Calculated properties

PBEsol predicts that CaPtSi (calcium platinum silicide) (space group #62) (r²SCAN meta-GGA geometry, axes labelled c, a, b from longest to shortest) has an a-axis ρ₀λ figure of merit in the constant-mean-free-path approximation of 20.9 ×10⁻¹⁶ Ω m², a (ρ₀λ)_b, constant mean free path of 12.3 ×10⁻¹⁶ Ω m², a c-axis ρ₀λ figure of merit in the constant-mean-free-path approximation of 16.8 ×10⁻¹⁶ Ω m² and a resistivity scaling figure of merit ρλ (constant-λ approximation, from orientation-averaged σ) of 15.9 ×10⁻¹⁶ Ω m².

PBEsol gives CuS2 (space group Pa-3) (r2SCAN structure) a ρ₀λ product (constant mean free path approximation) of 12.9 ×10⁻¹⁶ Ω m².

PBEsol predicts that B2 CaTl (r2SCAN-relaxed structure) has a ρ₀λ product (constant mean free path approximation) of 11.7 ×10⁻¹⁶ Ω m².

PBEsol predicts that CrB-type SrGe (structure optimized with r2SCAN, axes chosen so that b > a > c) has an a-axis ρ₀λ figure of merit in the constant-mean-free-path approximation of 35.9 ×10⁻¹⁶ Ω m², a (ρ₀λ)_b, constant mean free path of 70.7 ×10⁻¹⁶ Ω m², a c-axis ρ₀λ figure of merit in the constant-mean-free-path approximation of 21.9 ×10⁻¹⁶ Ω m² and a resistivity scaling figure of merit ρλ (constant-λ approximation, from orientation-averaged σ) of 34.2 ×10⁻¹⁶ Ω m².